First-principles data

amorphous InGaZnO4 (cooled at 270 K/ps), In atom (with a share of the trapped electrons; neighbours O at 2.07, 2.09 and 2.26 Å; nearest metal Ga at 2.63 Å; 3.97 Å from the defect) at interstitial H (charge -1; as a hydroxyl; nearest metals Ga at 2.2 Å, Ga at 2.3 Å, Ga at 2.6 Å, Zn at 2.7 Å and Ga at 2.8 Å) | r2SCAN meta-GGA (remark: not checked against measurements; a learned potential made the glass; metals trap two of the electrons, and in HSE06 such forms are almost never as stable as charge +1; includes a lasting rearrangement of the glass; without the cell's charged background, about 0.2 eV higher per unit of positive charge; with the core hole its sign may differ) | In 1s binding energy shift in the initial-state approximation, relative to the In mean in the pristine film 0.34 eV | defect-induced initial-state shift in the In 1s binding energy of the same atom 0.39 eV